Simulation summary

[PBEsol] Cu diffusion along the coincidence interface of Ru(0001) with bcc Ta(110), matched at 6:5 surface cells, rotated by 19.5°, Ta strained by 0.2% and -1.8% (remark: the same calculation in r2SCAN missed its lab check; an idealized interface; metastable, as the host can rebuild around the defect): E_m of the substitutional Cu–Ru vacancy pair along [2-1-10] = 1.85 eV, E_m of the substitutional Cu–Ru vacancy pair along [01-10] = 1.85 eV, Cu interstitial(cy) migration barrier along [2-1-10] = 0.96 eV
[PBEsol] NH2/NH-terminated amorphous Si3N4 (4.3 NH2/nm², 4.3 NH/nm²), band of the Si-N stretch of NH bonded to Hf and two Si (one mode per cell) at the reacting site after the step N-H* + Hf(NMe2)4 → N-Hf(NMe2)3* + HNMe2, 1.2 nm² cell (remark: not checked against measurements; one small patch, and a learned potential made the glass; the product may have lower forms): IR intensity per cell from the dynamic dipole normal to the surface = 5.8 km/mol
[r²SCAN-D4/SMD//B3LYP-D4 with no outer waters] aqueous conversion of [Cd(C6H6O7)(H2O)3] (distorted octahedral, singlet, ligand bound by 1 alcohol OH and 2 carboxyl O, protonated at carboxyl O and coordinated alcohol O) to [Cd(C6H6O7)(H2O)4] (octahedral, singlet, ligand bound by 2 carboxyl O, protonated at alcohol O and carboxyl O), balanced by liquid water; ligand, in any protonation state: citrate (remark: not checked against measurements): Gibbs energy change under standard-state conditions at 25 °C = 11.3 kJ/mol
[PBEsol on r²SCAN geometries] cubic RhAl [Pm-3m, No. 221], Bi diffusing by the vacancy mechanism, on Rh's site, paired with a vacancy of Rh (remark: not checked against measurements; an upper bound; activation energies built on it missed their lab check): E_m (3D) = 3.36 eV, highest saddle-point energy for solute jumps, relative to the most stable solute–vacancy pair = 1.62 eV
[HSE06 on r²SCAN geometries] amorphous oxide with a metal composition of In:Ga:Zn = 4:2:3, O atom (bonded to 1 Ga and 3 Zn; 2.64 Å from the defect) at an O vacancy with one H 3.7 Å away (charge -1; as H on metal; the missing O was bonded to 1 In, 1 Ga and 2 Zn; the metals nearest to the vacant site are Zn at 1.6 Å, In at 2.0 Å, In at 2.2 Å, Zn at 2.3 Å and Ga at 3.0 Å) (remark: such values missed their lab check; a learned potential made the glass; it may ionize in a larger cell; metals trap two of the electrons, and in HSE06 such forms are almost never as stable as charge +1): oxygen-17 quadrupolar coupling C_Q = 3.95 MHz
[DD-r²SCAN] zinc-blende BN, Cr incorporated on the B sublattice, net spin 4 μB at charge -1 and 5 μB at charge -2 (remark: such barriers missed their lab check, and real ones can be far lower): classical electron-capture energy barrier from the crossing of the configuration-coordinate curves, initial charge -1 = 0.00 eV, non-radiative electron-capture barrier by Marcus theory, starting from charge state -1 = 0.00 eV
[HSE06-D3(BJ)//r²SCAN+rVV10] bare AlN(0001)-2×2 surface with Al adatoms, reaction N2H4(g) → NH2* + NH2* (dissociative adsorption; NH2 goes to the Al adatom and NH2 to the Al rest atom) at an adatom and the nearest rest atom (bare Al and bare Al), 1.00 nm² cell (remark: r2SCAN+rVV10 missed its lab check on barriers): ΔE‡ measured from the infinitely separated reactants = -1.16 eV, reverse activation energy = 3.81 eV
[r2SCAN] Au on Ru's site in amorphous Ru72B28, mean over sites (remark: not checked against measurements; a learned potential made the glass; some hops end in hardly any well; sites were chosen for an easy hop of the host's atom): barrier to jump into a neighbouring Ru vacancy = 0.54 eV
[r²SCAN+rVV10] polar orthorhombic (Pca21) Hf0.5Zr0.5O2 with Ba on 3.12% of the cation sites and compensating vacancies on 1.56% of the O sites, clamped to the polar phase's (111) plane at -1% biaxial strain, in its own lowest orientation, one quasi-random Zr16Hf15BaO63 cell: effective coordination number of barium = 7.0, mean bond distance of Ba to its bonded neighbours = 2.588 Å, effective coordination number of hafnium = 6.7, mean bond distance of Hf to its bonded neighbours = 2.122 Å, effective coordination number of zirconium = 6.6, mean bond distance of Zr to its bonded neighbours = 2.137 Å
[ωB97X-D3(BJ)] homogeneous gas reaction Ta(CH3O)5 + CH3 → Ta(CH3O)4(HCHO) + CH4 (abstraction route): C–H bond distance (reacting bond, first reactant) = 1.10 Å, BO_Mayer(C–H) of the reacting bond in reactant 1 = 0.96, Hirshfeld atomic charge on tantalum in reactant 1 = 0.87 e, q_Hirshfeld(C) at the reaction site in the first reactant = -0.03 e
[RPBE//rev-vdW-DF2] reaction Rh(CH2CHCH2)3* + O* → Rh(CH2CHCH2)2* + CH2CHCH2O* on the Rh(111) surface (remark: a lower path, on which other bonds change too, may exist; the barrier may be far too high, as the path may not begin at the reactant's lowest pose; only an estimate, as no saddle converged; the top lies below the separated reactants or products): barrier height from the separately adsorbed reactants = -0.09 eV
[PBEsol] Ce-substituted Pca2₁ ZrO2, 12.5% of cation sites, (001) film at -2% biaxial strain, one quasi-random Zr28Ce4O64 cell, uniform polarization reversal through the tetragonal structure (remark: the same calculation in r2SCAN+rVV10 missed its lab check; real films switch at far lower fields): E_c (intrinsic, max. path slope, forward) = 7.3 MV/cm, backward-switching intrinsic E_c, from the steepest gradient of the energy–polarization path = 7.0 MV/cm
[DD-r²SCAN] bixbyite In2O3 [Ia-3, No. 206], C incorporated on the O sublattice, net spin 0 μB at charge +6 and 1 μB at charge +5 (remark: it has rearranged away from the named sites; one charge is never the lowest (negative U); an unsure charge correction; from an extrapolated curve; such barriers missed their lab check, and real ones can be far lower): non-radiative electron-capture barrier by Marcus theory, starting from charge state +6 = 0.26 eV
[r2SCAN] MgAl2O4 spinel, Sb incorporated on the Mg sublattice: unpaired-spin count for q = +3 = 0.0, unpaired-spin count for q = +2 = 1, unpaired-spin count for q = +1 = 0.0, unpaired-spin count for q = 0 = 1, unpaired-spin count for q = -1 = 0.0, Sb local moment for q = +2 (PAW sphere) = 0.21 Bohr magnetons
[r2SCAN] amorphous In-Ga-Zn oxide (In:Ga:Zn = 2:1:2), O atom (neighbours Zn at 1.97 Å (which has 4 O), In at 2.05 Å (4 O), In at 2.17 Å (6 O), Zn at 2.44 Å (5 O); 2.22 Å from the defect) at an O vacancy (charge +2; the missing O was bonded to 2 In, 1 Ga and 1 Zn; nearest metals Zn at 2.0 Å, Ga at 2.5 Å, In at 2.6 Å, In at 2.7 Å and Ga at 2.8 Å) (remark: such values missed their lab check; a learned potential made the glass): oxygen-17 quadrupolar coupling C_Q = -3.71 MHz, EFG asymmetry parameter η = 0.79
[r²SCAN+rVV10] fluorine-passivated wurtzite ZnO(10-10) with 11.9 fluorine atoms per nm², ligand transfer F* + CF3COOH → CF3COO* + HF, which hands CF3COO to a top Zn atom (originally bonded to 4 F and 1 O), 1.34 nm² cell (remark: not checked against measurements; the product has a lower form; the surface is metastable, as it has a lower form): energy of the separated products relative to the separated reactants = -0.04 eV, desorption energy (E_des) of the gas-phase product = 0.60 eV
[PBEsol ΔSCF on r²SCAN+rVV10 geometries] pristine (0001) facet of hexagonal-phase La2O3, surface O atom (bonded to 3 La, and to Si of the adsorbate; 0.4 Å above the adsorbate-free surface's top heavy atom) beside reacted SiMe3Cl (split into C3H9Si (on O) and Cl (on La)), coverage 0.83 per nm² (remark: its lab check passed, but had no case like this; the substrate's O line converged slowly; other products may be lower; a little less sure, as it converged slowly): O 1s binding energy shift relative to the substrate peak = 1.88 eV
[PBE0-D3(BJ)//ωB97X-D3(BJ)] the reactant complex of the gas-phase protolysis NiCp2 + CH3SH → Ni(CH3S)Cp + CpH, triplet (remark: not checked against measurements): enthalpy at 298 K with respect to the infinitely separated reactants = -10.3 kJ/mol
[self-consistent HSE06 on r²SCAN+rVV10 geometries] polar Pca2_1 ZrO2(001) slab between the N faces of two WN(0001) electrodes shorted together, 8 cation planes thick, NiAs-type WN strained to fit the film, abrupt single-domain model, polarization counted from cubic fluorite (remark: the same calculation in HSE06 missed its lab check; the electrode is strained by up to 6.8%; an electrode reconstructed; a hybrid is unreliable in the metal): electron SBH at the interface on the tail side of the polarization vector = 1.61 eV, hole barrier height for polarization directed toward the interface = 1.77 eV
[r2SCAN] amorphous oxide with a metal composition of In:Ga:Zn = 1:2:1, O atom (bonded to 1 In and 2 Ga; 3.62 Å from the defect) at an O vacancy (charge 0; the missing O was bonded to 1 In, 1 Ga and 1 Zn; nearest metals Ga at 1.7 Å, Zn at 1.7 Å, In at 2.9 Å, Ga at 3.1 Å and Ga at 3.2 Å) (remark: not checked against measurements; a learned potential made the glass; includes a lasting rearrangement of the glass; with the core hole its sign may differ): O 1s binding energy shift without final-state effects, relative to the O average in the defect-free film = -0.17 eV, ΔE_B(O 1s, initial state) with respect to the same site in the defect-free cell = -0.01 eV
[RPBE on r²SCAN geometries] tetragonal Ru2Al3 [I4/mmm, No. 139], Ag diffusing by the vacancy mechanism, on Ru's site, paired with a vacancy of Ru (remark: not checked against measurements; an upper bound; activation energies built on it missed their lab check): E_m in the (001) plane = 3.10 eV, E_m (3D), upper bound = 6.13 eV, highest saddle-point energy for solute jumps, relative to the most stable solute–vacancy pair = 1.95 eV
[RPBE//rev-vdW-DF2] reaction HCOOH* → HCO* + OH* on Ru(0001) precovered with 1.3 hfac per nm², 1.59 nm² cell, hfac: hexafluoroacetylacetonate (remark: an adsorbed state may be short-lived): activation barrier relative to the adsorbed reactant = 0.70 eV
[PBE0-D3(BJ) on r²SCAN+rVV10 geometries] a-LaAlO3, reaction La-O + CH3OH → La-OCH3 + H-O of one molecule with one La-O bond, at one 2.68 Å bond picked as typical, with the attacked La bonded to 6 O, and the leaving O to 1 Al and 3 La at angles of 92°, 100° and 141° to the bond (remark: not checked against measurements; a learned potential made the glass; other bonds change too; the search is unsure in glasses with a metal): encounter complex energy relative to the infinitely separated molecule and glass = 1.81 eV
[r²SCAN+rVV10] hydroxylated α-Al2O3(1-102), with 4.1 terminal OH and 4.1 bridging OH per nm², after adsorbing 1.6 HCl per nm², 1.22 nm² cell (remark: from a provisional projection; the starting surface has a lower form): arithmetic mean of the Cl-Al ICOHP over added Cl atoms bonded to 1 Al = -5.45 eV, average Cl–Al ICOBI of added Cl atoms coordinated to 1 Al = 0.58
[r2SCAN] In-Ga-O in the amorphous phase (In:Ga at. ratio 1:2), In atom (bonded to 4 O; to 5 O without the defect; 2.41 Å from the defect) at an O vacancy holding two H (charge +2; as one H on metal and a hydroxyl; the missing O was bonded to 2 In and 1 Ga; nearest metals Ga at 1.9 Å, In at 2.3 Å, In at 2.4 Å, In at 3.4 Å and Ga at 3.5 Å) (remark: not checked against measurements; a learned potential made the glass; includes a lasting rearrangement of the glass; without the cell's charged background, about 0.2 eV higher per unit of positive charge; with the core hole its sign may differ): In 1s binding energy shift without final-state effects, relative to the In average in the defect-free film = 0.72 eV, ΔE_B(In 1s, initial state) with respect to the same site in the defect-free cell = 0.73 eV
[binary-encounter-Bethe (BEB) theory on G0W0 levels//ωB97X-D3(BJ)] gaseous SbH2(tBu), name: (tert-butyl)dihydridoantimony (remark: not checked against measurements): electron-impact TICS at 10 eV = 0.284 Å², electron-impact TICS at 12 eV = 1.06 Å², electron-impact TICS at 15 eV = 3.23 Å², electron-impact TICS at 20 eV = 7.48 Å², electron-impact TICS at 30 eV = 13.2 Å², electron-impact TICS at 50 eV = 17.2 Å²
[r2SCAN] Ga-Zn-O in the amorphous phase (Ga:Zn at. ratio 2:1), Ga atom (neighbours O at 1.82, 1.86 and 1.87 Å; nearest metal Ga at 2.80 Å; 1.78 Å from the defect) at an O vacancy with one H 3.6 Å away (charge 0; as H on metal; the missing O was bonded to 2 Ga and 1 Zn; the metals nearest to the vacant site are Ga at 1.6 Å, Ga at 1.8 Å, Zn at 2.1 Å, Ga at 3.2 Å and Ga at 3.3 Å) (remark: a learned potential made the glass; this form is never the stable one in HSE06): l = 0 component of the spin population in the atom's PAW augmentation sphere = 0.043 electrons, p-projected spin density integrated over the atomic PAW sphere = 0.069 electrons, d contribution to the atomic spin moment inside the PAW sphere = 0.017 electrons
[r²SCAN on HSE06 geometries] zinc-blende Si0.5Ge0.5 [F-43m, No. 216], vacancy-Sn pair (V_Si–Sn_Ge), an ordered alloy, charge +1, spin 1/2, about Cs symmetry, nucleus: Si with 4 Ge at 2.40 Å, 6.09 Å from the atom with the most spin, mean of 2 alike (remark: sensitive to the k-mesh): spin density integrated over the atom's Voronoi cell = 0.014 electrons
[HSE06] wurtzite GaN [P63mc], Ca on Ga's site next to Cd on Ga's site, charge +1, spin 3/2, about C1 symmetry, nucleus: N with 3 Ga at 1.96 to 1.98 Å and 1 Ca at 2.26 Å, with the most spin (remark: a state with opposed spins is lower; the ground state is unsure): ¹⁴N principal hyperfine coupling constant (smallest in magnitude) = -2.54 MHz, nitrogen-14 hyperfine interaction tensor eigenvalue with the middle absolute value = -2.60 MHz, largest-magnitude principal value of the ¹⁴N hyperfine tensor = 32.9 MHz, core contribution to A_iso(¹⁴N) = -12.0 MHz
[r2SCAN] tetragonal (P42/nmc) ZrO2 with Sr on 6.25% of the cation sites and W on 6.25% of the cation sites, stress-free, one quasi-random Zr28Sr2W2O64 cell (remark: not checked against measurements): computed E_gap (counting any defect levels) = 3.34 eV
[HISS] phosphorus substituting for silicon with added hydrogen close to the interface of SiO2 with the (0001) and (000-1) faces of 4H-SiC, 5.8 Å into the 4H-SiC from interface 1, the Si face, (0001), of 4H-SiC against SiO2 (remark: one site in one model; a metastable level in HSE06; the passivant doesn't stay bonded at the defect; the same calculation in HSE06 missed its lab check): (+2/+1) charge transition level above the VBM of 4H-SiC = 2.38 eV, (+1/0) charge transition level above the VBM of 4H-SiC = 1.06 eV
[DD-PBE0] interstitial H in amorphous In-Ga-Sn-Zn oxide (In:Ga:Sn:Zn = 2:1:1:2), mean over sites (remark: a learned potential made the glass; not checked against measurements; only 9 of 18 sites gave a value; in r2SCAN it would probably ionise first at some sites; a larger cell would probably lower r2SCAN's barrier at most sites): smallest single-jump barrier for metal-bonded H to form a hydroxyl group, charge state -1 = 1.17 eV